Computed values

GaRbH4 (space group F-43m, cubic), -0.5% (111) biaxial strain | DFT (PBEsol) | static dielectric constant κ: 5.7
Rb3CsS2 (space group P-4m2, tetragonal) | r²SCAN-L | electron effective mass: 0.36 m₀
CdSrO2 (space group Pnma, orthorhombic) | DFT-LDA | atomic volume: 14.5 Å3/atom
chalcopyrite BeSiAs2 (space group I-42d, tetragonal) | MS-B86bl | ΔHf: -0.25 eV atom⁻¹
Al2In2PAs3 (space group P3m1, trigonal) | DFT (PBEsol) | lowest optical-branch frequency at the BZ center (negative for an imaginary mode): 39.90 1/cm
GaNb3C2 (space group P63/mmc, hexagonal) | vdW-DF-cx (remark: doubtful: it includes the strain energy of another functional's geometry) | ΔHf: -0.67 eV atom⁻¹
Ga3In3Sb2P4 (space group Cm, monoclinic), -1.6% (001) biaxial strain | CHGNet 0.3.0+D3(BJ) (machine-learned potential) | atomic volume: 24.5 Å3/atom
Zr2TeS (space group Pmc21, orthorhombic) | DFT (r2SCAN) | electronic density of states near the Fermi level (within about 0.4 eV): 0.406 states/eV per atom | ω_max(Γ) of the simulation cell: 346.6 1/cm
KAs4O6Cl (space group P6/mmm) | hybrid DFT (HSE06) | calculated minimum direct energy gap: 4.774 eV
SrCP2 (space group R-3m, rhombohedral) | DFT (r2SCAN) | lowest optical-branch frequency at the BZ center (negative for an imaginary mode): 102.8 1/cm
SrCa3S4 (space group Cmmm) | MACE-MPA-0 (machine-learned potential) (remark: without LO-TO splitting) | maximum zone-center phonon frequency (no LO-TO splitting): 255 1/cm
iridium dinitride (IrN2) (space group P21/c, monoclinic), -0.75% uniaxial deformation along [100] | B3LYP+SOC | lowest optical-branch frequency at the BZ center (negative for an imaginary mode): 175.9 1/cm